{"compound": "Ag3 Au1(0001) surface", "space_group": "#194", "system": "9.6 Å thick film", "method": "PW91", "work function [eV]": 4.60}
{"compound": "As2 Ta1(100) surface", "space_group": "#12", "system": "4.1 Å thick film", "method": "PBEsol", "surface energy [J/m2]": 1.30}
{"compound": "C3 Hf2 Ti1", "space_group": "#71", "method": "PBE", "remark": "doubtful: it includes the strain energy of another functional's geometry", "formation energy [eV/atom]": -0.91}
{"compound": "ordered Mg₀.₇₅Zn₀.₂₅O(100) surface", "space_group": "#139", "system": "10.7 Å thick film", "method": "LDA", "remark": "doubtful: it includes the strain energy of another functional's geometry", "surface energy [J/m2]": 1.35}